## Co5IrPt6 (Immm)
DFT-r2SCAN results
ħω_p: 3.99 eV
√⟨v_F²⟩: 3.83 ×10⁵ m/s
product of resistivity and mean free path: 14.8 ×10⁻¹⁶ Ω m²
minimum unscreened plasma frequency: 3.50 eV
maximum plasma frequency: 4.54 eV
resistivity–mean free path product along the best axis: 11.4 ×10⁻¹⁶ Ω m²